Computed values

AM05 predicts that PtRuTiZn [F-43m] has a density of states within about 0.4 eV of the Fermi level of 0.206 states/eV per atom.
HSE06 gives Ta5V3N8 [Amm2] a density of states within about 0.4 eV of the Fermi level of 0.139 states/eV per atom.
PBEsol+U gives Ga2Lu9Zn [Cmmm] (lattice fixed to that of Y9ZnGa2) a density of states within about 0.4 eV of the Fermi level of 1.076 states/eV per atom.
rVV10 predicts that In2Pb3S3Te3 [R3m] has a density of states within about 0.4 eV of the Fermi level of 0.352 states/eV per atom.
r2SCAN gives BiGa2O5 [C2/c] a density of states within about 0.4 eV of the Fermi level of 0.279 states/eV per atom.
PBEsol gives FeGa3Mn2 [P4/mmm] (lattice fixed to that of Mn2FeAl3) a density of states within about 0.4 eV of the Fermi level of 0.845 states/eV per atom and a largest spin moment on one atom of 2.123 μB.
LDA predicts that Ge6HfNi6 [P6/mmm] has a density of states within about 0.4 eV of the Fermi level of 0.588 states/eV per atom.
HSE06 predicts that Ni12AlSi3 [P4/mmm] (+4.5% uniaxial strain along [001]) has a density of states within about 0.4 eV of the Fermi level of 0.490 states/eV per atom, an energy relative to the unstrained cell of 10.69 meV/atom and a uniaxial stress, positive in tension of 8.212 GPa.